At the HSE06 ΔSCF on r2SCAN geometries level, the complex formed by a Na atom occupying a Mg lattice site and a Sc atom occupying a Mg lattice site in cubic MgO (Fm-3m) (charge 0, atom: Na with 6 O at 2.19 to 2.24 Å, part of the defect) (remark: such values missed their lab check, which had only other elements) shows a core-level Na 1s binding-energy shift (relative to Na on Mg's site at charge -1) of 0.51 eV.